Y<sub>4</sub>CI<sub>5</sub> [C2/m]
functional: r2SCAN+rVV10
resistivity times mean free path along worst axis: 416 ×10⁻¹⁶ Ω m²

Bi<sub>5</sub>YLa<sub>3</sub> [P6<sub>3</sub>/mcm]
functional: r2SCAN+rVV10
resistivity times mean free path along worst axis: 68.9 ×10⁻¹⁶ Ω m²

CoFe<sub>5</sub>Ti<sub>6</sub> [Cmmm]
functional: r2SCAN
resistivity times mean free path along worst axis: 19.8 ×10⁻¹⁶ Ω m²
spin polarisation of current: 6 %

IrRhSr<sub>2</sub>Si<sub>2</sub> [P-4m2]
functional: r2SCAN+rVV10
resistivity times mean free path along worst axis: 24.5 ×10⁻¹⁶ Ω m²

CuLaCa [I4mm]
functional: r2SCAN+rVV10
resistivity times mean free path along worst axis: 20.5 ×10⁻¹⁶ Ω m²
spin polarisation of current: -8 %

Rh<sub>2</sub>GeBi [Pmc2<sub>1</sub>]
functional: r2SCAN
resistivity times mean free path along worst axis: 61.2 ×10⁻¹⁶ Ω m²

Cu<sub>6</sub>CaSb<sub>2</sub> [P4/mmm]
functional: r2SCAN
resistivity times mean free path along worst axis: 16.4 ×10⁻¹⁶ Ω m²

Sn<sub>2</sub>Ga<sub>3</sub>PtCa<sub>3</sub> [P-62m]
functional: r2SCAN
resistivity times mean free path along worst axis: 32.4 ×10⁻¹⁶ Ω m²

AgGeTeS [Cm]
functional: r2SCAN+rVV10
resistivity times mean free path along worst axis: 552 ×10⁻¹⁶ Ω m²

Zn<sub>17</sub>HfLa [R3m]
functional: r2SCAN
resistivity times mean free path along worst axis: 24.2 ×10⁻¹⁶ Ω m²

InNi<sub>3</sub> [Pmmn]
functional: r2SCAN
resistivity times mean free path along worst axis: 16.4 ×10⁻¹⁶ Ω m²

Rh<sub>2</sub>VTa [P4/mmm]
functional: r2SCAN
resistivity times mean free path along worst axis: 12.9 ×10⁻¹⁶ Ω m²